Simulation summary

r²SCAN predicts that Sr$_2$Au$_4$InGe$_3$ in #115 has an abs(C$_Q$) for In of 161 MHz and an In NQR frequency ν$_{NQR}$ (highest line) of 26.8 MHz.